First-principles data

Q: What does HSE06 hybrid DFT give for ordered Cd0.4Zn0.6S0.2Te0.8 (space group R3m, #160)?
A: The electron effective mass m* is 0.15 m0.